First-principles data

crystal; symmetry; case; method; remark; result; experiment
tetragonal YScAgCu; #99; neutral antisite Ag on the Y sublattice, 32-atom cell; r²SCAN; -; "mean outward shift of the defect site's first shell of neighbours -0.030 Å; largest shift of a host atom 0.352 Å"; -
monoclinic AuCu7Sn8; #10; Bi replacing Sn (site 3 of 3), 1 in 16; PBEsol+D3(BJ); -; density of states within about 0.4 eV of the Fermi level 0.342 states/eV per atom; -
cubic TiV2Mo; #216; -; PET-MAD-S 1.6 (machine-learned potential); -; energy of formation 0.0 eV per atom; -
tetragonal Ta4NbW; #123; -; GGA-PBEsol; -; volume 17 Å³ per atom; -
cubic USb; #225; -; HSE06; -; "density of states within about 0.2 eV of the Fermi level 0.385 states/eV per atom; spin polarisation near the Fermi level 61.48 %; largest spin moment on one atom 2.610 μB"; ordered moment 2.8 μB (NaCl type, for U)
monoclinic LaRhGe; #12; (010) slab, 8.8 Å film; GGA-PBEsol; -; surface energy 1.5 J/m²; -
orthorhombic HfTaGa; #46; -; r²SCAN; -; bulk modulus 163 GPa; -
Pb4S3Se; P21/m; (010) surface, 10.5 Å film; HSE06; -; "mean distance to the nearest neighbour 2.703 Å; distance between the film's outermost nuclei 8.553 Å; shortest distance between two atoms 2.578 Å"; -
Ni5Si2; Cccm; neutral Si vacancy, 28-atom cell; GGA-PBEsol; doubtful: it relaxed to a cell whose proportions differ from the given one's by over 8%; density of states within about 0.4 eV of the Fermi level 0.754 states/eV per atom; -
SnGeC2; Amm2; -; PET-OMat-S (machine-learned potential); -; energy of mixing from GeC and SnC in the Cmmm structure 45.87 meV/atom; -
tetragonal LaAuO; #129; -; r²SCAN; -; "lattice constant a 4.050 Å; lattice constant c 7.563 Å"; -
monoclinic Y3Fe2Ge7; #10; neutral missing Ge atom (site 2 of 4), 24-atom cell, from the pure elements; SevenNet-l3i5 (machine-learned potential); -; defect formation energy 2.0 eV; -